{"compound": "LaAu4Ag2", "space_group": "I4/mmm", "method": "HSE06 hybrid DFT", "bulk modulus K [GPa]": 99}
{"compound": "triclinic Mo2RuTe4", "space_group": "P-1", "method": "DFT (PBEsol)", "bulk modulus K [GPa]": 45}
{"compound": "orthorhombic KSrBr3", "space_group": "Cmcm", "method": "SevenNet-l3i5 (machine-learned potential)", "bulk modulus K [GPa]": 15}
{"compound": "triclinic BaVSn2F8", "space_group": "P-1", "method": "DFT (PBEsol)", "bulk modulus K [GPa]": 29}
{"compound": "In2Al5P4Sb3", "space_group": "Cm", "method": "DFT (PBEsol)", "bulk modulus K [GPa]": 65}
{"compound": "tetragonal V4CrMn", "space_group": "P4/mmm", "method": "DFT (PBEsol)", "bulk modulus K [GPa]": 231}
{"compound": "rhombohedral HfZrCu6", "space_group": "R-3", "method": "DFT (PBEsol)", "bulk modulus K [GPa]": 153}
{"compound": "triclinic MgZrZnSn", "space_group": "P-1", "method": "DFT (PBEsol)", "bulk modulus K [GPa]": 88}
{"compound": "rhombohedral Sr2RhGa", "space_group": "R3m", "method": "DFT (PBEsol)", "bulk modulus K [GPa]": 27}
{"compound": "hexagonal BaAlGa3O7", "space_group": "P63", "method": "r2SCAN meta-GGA", "bulk modulus K [GPa]": 153}
{"compound": "SrYZn2Ga2", "space_group": "P-3m1", "method": "DFT (PBEsol)", "bulk modulus K [GPa]": 57}
{"compound": "hexagonal HfZr5N6", "space_group": "P-62m", "method": "PET-OMat-S (machine-learned potential)", "bulk modulus K [GPa]": 209}
{"compound": "orthorhombic MgAgO2", "space_group": "Cmmm", "method": "DFT (PBEsol)", "bulk modulus K [GPa]": 135}
{"compound": "orthorhombic CdZn3S3Te", "space_group": "Imm2", "method": "PET-OMat-S (machine-learned potential)", "bulk modulus K [GPa]": 55}
{"compound": "orthorhombic Ca2PtO4", "space_group": "Pbam", "method": "DFT (PBEsol)", "bulk modulus K [GPa]": 128}
{"compound": "TiRhCoZn", "space_group": "F-43m", "method": "DFT (PBEsol)", "bulk modulus K [GPa]": 208}
{"compound": "cubic CsRbNaYCl6", "space_group": "F-43m", "method": "DFT (PBEsol)", "bulk modulus K [GPa]": 21}
{"compound": "tetragonal V5Al4", "space_group": "I4/mmm", "method": "DFT (PBEsol)", "bulk modulus K [GPa]": 150}
{"compound": "Ni5In", "space_group": "Cmmm", "method": "PET-OMat-S (machine-learned potential)", "bulk modulus K [GPa]": 169}
{"compound": "monoclinic HfSn2S4Se2", "space_group": "C2/m", "method": "rVV10", "bulk modulus K [GPa]": 35}
{"compound": "orthorhombic Co2Pt3", "space_group": "Fmmm", "method": "DFT (PBEsol)", "remark": "doubtful: it relaxed to a cell whose proportions differ from the given one's by over 8%", "bulk modulus K [GPa]": 260}
{"compound": "RuRh3", "space_group": "I4/mmm", "method": "DFT (PBEsol)", "bulk modulus K [GPa]": 310}
{"compound": "Sc5Ir4Ga", "space_group": "P4/mmm", "method": "PET-OMAD-S (machine-learned potential)", "remark": "doubtful: the cell is unstable against strain in DFT", "bulk modulus K [GPa]": 137}
{"compound": "tetragonal Zr2TaRh", "space_group": "P4/mmm", "method": "DFT (PBEsol)", "bulk modulus K [GPa]": 161}